{"compound": "monoclinic CsRb5BaBi4Zr4O18", "space_group": "P2/m", "method": "r²SCAN", "average volume per atom [Å^3/atom]": 19.4}
{"compound": "AlVO4", "space_group": "R-3", "method": "r²SCAN", "calculated band gap [eV]": 3.22}
{"compound": "trigonal Ni8Cr2O11", "space_group": "P-3", "method": "r2SCAN+U", "B_0 [GPa]": 208}
{"compound": "orthorhombic Ti8CdB14Sb", "space_group": "Pmn2_1", "method": "r²SCAN", "density ρ [g/cm^3]": 5.31, "energy relative to competing phases [meV/atom]": 28, "atomisation energy per atom [eV atom⁻¹]": 6.32, "density of states at the Fermi energy [per eV per atom]": 0.17}